Compound	Space group	System	Method	Magnetic-ion character at the poorer band edge in DMFT, set to 0 if gapless or if a wide band determines the gap [%]
rhombohedral ZnFe6O7	R-3	double counting: following, kelvin: 600	PBEsol+DMFT at 600 K	0.0
cubic Mn2AuZn	Fm-3m	double counting: fixed, kelvin: 600	PBEsol+DMFT at 600 K with a fixed double counting	0.0
orthorhombic NbMn2B4	Immm	double counting: fixed, kelvin: 600	PBEsol+DMFT at 600 K with a fixed double counting	0.0
tetragonal HfCo2Si2	I4/mmm	kelvin: 600	PBEsol+DMFT at 600 K	0.0
Ti6CuGe	Pm-3	double counting: fixed, kelvin: 600	PBEsol+DMFT at 600 K with a fixed double counting	0.0
tetragonal Ba2RhO4	I4/mmm	double counting: following, kelvin: 600	PBEsol+DMFT at 600 K	0.0
NiAs-type chromium(II) selenide	P63/mmc	double counting: fixed, kelvin: 600	PBEsol+DMFT at 600 K with a fixed double counting	0.0
γ′-tetrairon nitride	Pm-3m	double counting: fixed, kelvin: 600	PBEsol+DMFT at 600 K with a fixed double counting	0.0
tetragonal CrSI	P42/mmc	double counting: following, kelvin: 600	PBEsol+DMFT at 600 K	41